Computed values

Nb-substituted rutile GeO2 (P42/mnm) ([Nb] = 1.5×10²¹ cm⁻³, 4.17% of Ge sites), periodic neutral impurities, r2SCAN lattice of the undoped host, spin-orbit coupling neglected by r²SCAN (remark: not checked against measurements) => calculated mean energy of the majority-spin Nb d level in the gap relative to the VBM 2.41 eV, calculated low-energy edge of the majority-spin niobium d level in the forbidden gap, referenced to the valence band top 2.40 eV, calculated top of the majority-spin Nb d level in the gap above the valence band edge 2.42 eV, filling of the majority-spin Nb d level in the gap 100 %, Nb-projected weight of the spin-majority Nb d gap state 79 %